Simulation summary

| crystal | symmetry | case | theory | remark | formation energy [eV/atom] | experiment |
|---|---|---|---|---|---|---|
| Ca2 Mn2 N1 | P4/mmm | - | PET-OMat-S (machine-learned potential) | - | -0.1 | - |
| Bi1 Ge2 Sb3 Te8 | Pm | - | PW91 | doubtful: it includes the strain energy of another functional's geometry | -0.1 | - |
| Ni4GeSi3 | Pm | - | SevenNet-0 (machine-learned potential) | - | -0.5 | - |
| Al1 Ga2 N3 | P3m1 | ordering with P3m1 symmetry, 33% of pairs unlike | GGA-PBE | doubtful: it includes the strain energy of another functional's geometry | -0.8 | - |
| SnZnS2 | P4/mmm | - | DFT-LDA | - | -0.1 | - |
| cubic LaAlO3 | Pm-3m | - | GGA-PBE | - | -3.3 | LaAlO3 (perovskite, R-3c): formation enthalpy = -1801.6 kJ/mol (298 K) |
| Al1 In1 Se3 | P63/mmc | - | r²SCAN | doubtful: it includes the strain energy of another functional's geometry | -0.7 | - |
| C1 Hf1 N2 Zr2 | I4/mmm | - | SevenNet-l3i5 (machine-learned potential) | - | -1.5 | - |